Computed values

pristine MgO (100) facet, surface O atom (bonded to 4 Mg, and to Al of the adsorbate; 0.3 Å above the adsorbate-free surface's top heavy atom) beside intact adsorbed AlMe2Cl, surface coverage 0.71 nm⁻² by r2SCAN+rVV10 → shortest O–Mg bond 2.19 Å, longest O–Mg bond 2.24 Å, surface–adsorbate O–Al bond length 1.83 Å